{"formula": "amorphous HfO2 with 6.7 OH per nm²", "case": "reaction APTES → Si(OEt)2(C3H8N)* + OEt* (with further changes of bonds; APTES = (3-aminopropyl)triethoxysilane), 1.19 nm² cell", "xc": "rev-vdW-DF2//r2SCAN+rVV10", "remark": "not checked against measurements; one patch of a glass that a learned potential made; other bonds change too", "energy of the adsorbed products relative to the separated reactants [eV]": -2.19}
{"formula": "CH2C(CH2)NC* → CH2CCH2* + CN* reaction on nickel-terminated δ-Ni2Si(100) (axes b < a < c)", "xc": "optB88-vdW//rev-vdW-DF2", "remark": "not checked against measurements", "energy of reaction with all species adsorbed separately [eV]": 0.11}